Calculated properties

formula  space group  system  functional  average electron effective mass [m₀]
GeSi5  Pm  +1.2% shear strain between [010] and [001]  GGA-PBE  0.36
Be2ZnCdO4  Pm  uniaxial ε_[100] = -1.5%, ε⊥ = 0  GGA-PBEsol  0.32
BaSrHf2O6  Imm2  -  GGA-PBEsol  0.58
Li2PbGeS4  I-4  (001) biaxial strain, ε = -1%  PBE+D3(BJ)  0.89